1. BH3 adsorbed on hydroxylated anatase TiO2(001), with 4.7 terminal OH per nm², coverage 0.78 per nm², reacted: split into BH (on O) and H2 (unbound), 2 B-H bonds opened and 1 H-H bond formed: r²SCAN+rVV10 (remark: not checked against measurements; electrons probably enter the slab's conduction band, so it's sensitive to the cell and method; the real surface's reconstruction is left out; counts from the monomer, though the vapour can be largely dimers; other products may be lower) reactive adsorption energy relative to the gas-phase molecule (negative = exothermic) -1.32 eV